With r2SCAN+rVV10, we obtain for GeI<sub>2</sub>Cl<sub>2</sub> in C2/c, #15 (remark: the crystal is unstable) an energy to give off solid I of 0.20 eV per I atom.
With r2SCAN+rVV10, we obtain for SnI<sub>2</sub>Br<sub>2</sub> in C2/c, #15 an energy to give off solid I of 0.18 eV per I atom and a mass that the first step gives off as I of 47.7 %.
With optB86b-vdW, we obtain for PdSeI in P4<sub>2</sub>/mmc, #131 an energy to give off solid I of 0.172 eV per I atom.